Computed values

formula	case	method	remark	result
α-cristobalite SiO2(101) with 4.9 single silanols per nm²	band of the Si-O stretch of OH bonded to Si (mixed with the bend of OH bonded to Si; motion of the slab's own bonds; the lower in wavenumber of 2 such; one mode per cell) at the reacting site before the step O-HfCl3* + Me2NNH2 → O-HfCl2(NHNMe2)* + HCl (earlier: HfCl4 binds at O-H and loses Cl as HCl), 1.6 nm² cell	PBEsol	not checked against measurements; rough, from few k-points	integrated IR absorption intensity per cell, summed over both in-plane polarisations 240 km/mol
(0001) face of beta-Si$_3$N$_4$ carrying 6.0 NH$_2$ sites and 6.0 NH sites per nm²	band of the N-H stretch of NH bonded to two Si (one mode per cell) at the reacting site after the step N-H* + Hf(OMe)4 → N-Hf(OMe)3* + MeOH, 1.5 nm² cell	rev-vdW-DF2	not checked against measurements; the product may have lower forms	out-of-plane IR intensity per cell 2.4 km/mol
amorphous InGaZnO4 with 6.9 OH per nm²	band of the In-O stretch of OH bonded to Al and In (mixed with the skeletal bend at Al bonded to two C and two O; one mode per cell) at the reacting site after the step O-H* + AlMe3 → O-AlMe2* + CH4, 1.2 nm² cell	rev-vdW-DF2	not checked against measurements; one small patch, and a learned potential made the glass; the product may have lower forms	out-of-plane IR intensity per cell 1.5 km/mol
clean Ir(111)	band of the Ir-C stretch of CH2 bonded to C and Ir (mixed with the skeletal bend at CH bonded to two C, Ir and Pt; skeletal bend at C bonded to three C and Pt; one mode per cell) at the reacting site after the step Pt(MeCp)Me3 → C9H15Pt* + H* (Pt(MeCp)Me3 dissociates at a C-H bond of the ring's methyl), 1.0 nm² cell	rev-vdW-DF2	not checked against measurements; the product may have lower forms	out-of-plane IR intensity per cell 6.4 km/mol
hydroxylated α-Al$_2$O$_3$(0001) (15.3 bridging OH/nm²)	band of the antisymmetric Al-C stretch of CH3 bonded to Al (the lower in wavenumber of 2 such; 2 modes per cell) at the reacting site after the step O-SiMe3* + Al2Me6 → O-Al2Me5* + SiMe4 (earlier: SiMe3(NMe2) binds at O-H and loses NMe2 as HNMe2), 1.4 nm² cell	rev-vdW-DF2	not checked against measurements; the product may have lower forms; less sure, as it couples to atoms that were held	out-of-plane IR intensity per cell 18 km/mol
clean Au(111)	band of the symmetric Si-C stretch of CH3 bonded to Si (one mode per cell) at the reacting site after the step SiMe3(NMe2) → SiMe3* + NMe2*, 1.2 nm² cell	r2SCAN+rVV10	not checked against measurements; the real surface's full reconstruction is left out; the product may have lower forms	out-of-plane IR intensity per cell 13 km/mol
bare buckled-dimer Ge(100)-p(2×2) surface	band of the antisymmetric C-H stretch of CH3 bonded to N (the higher in wavenumber of 2 such; 6 modes per cell) at the reacting site after the step Hf(NEtMe)4 → Hf(NEtMe)3* + NEtMe*, 1.3 nm² cell	r2SCAN+rVV10	not checked against measurements; the product may have lower forms	out-of-plane IR intensity per cell 22 km/mol
Si(100)-(2×1), with one H on each dimer atom	band of the C-C stretch of CH bonded to two C (mixed with the bend of CH bonded to two C; the 3rd highest in wavenumber of 4 such; one mode per cell) at the reacting site after the step Si-H* + SiPh(OMe)3 → Si-SiPh(OMe)2* + MeOH, 1.2 nm² cell	PBEsol	not checked against measurements; the product may have lower forms; rough, from few k-points	integrated IR absorption intensity per cell, summed over both in-plane polarisations 0.3 km/mol
Si0.5Ge0.5(100)-(2×1), with one H on each dimer atom	band of the C-C stretch of CH3 bonded to C (mixed with the rock of CH3 bonded to C; the higher in wavenumber of 2 such; 3 modes per cell) at the reacting site after the step Si-H* + Hf(NEtMe)4 → Si-Hf(NEtMe)3* + HNEtMe, 1.2 nm² cell	PBEsol	not checked against measurements; one random arrangement of the alloy; the product may have lower forms; rough, from few k-points	integrated IR absorption intensity per cell, summed over both in-plane polarisations 10 km/mol
clean Mo(110)	band of the skeletal bend at N bonded to two C and two Mo (mixed with the antisymmetric Mo-N stretch of N bonded to two C and two Mo; the lower in wavenumber of 2 such; one mode per cell) at the reacting site after the step SiMe3(NMe2) → SiMe3* + NMe2*, 1.1 nm² cell	rev-vdW-DF2	not checked against measurements; the product may have lower forms	out-of-plane IR intensity per cell 0.0 km/mol
bare Ru(0001)	band of the wag of CH2 bonded to three Ru (one mode per cell) at the reacting site after the step Me* → CH2* + H* (earlier: Me is adsorbed alone), 1.0 nm² cell	r2SCAN+rVV10	not checked against measurements; the product may have lower forms	out-of-plane IR intensity per cell 0.1 km/mol
hydroxylated MgO(111), with 13.1 bridging OH per nm²	band of the Hf-O stretch of O bonded to Hf and three Mg (mixed with the Mg-O stretch of O bonded to Hf and three Mg; one mode per cell) at the reacting site after the step O-H* + Hf(NMe2)4 → O-Hf(NMe2)3* + HNMe2, 0.9 nm² cell	r2SCAN+rVV10	not checked against measurements; the product may have lower forms	out-of-plane IR intensity per cell 140 km/mol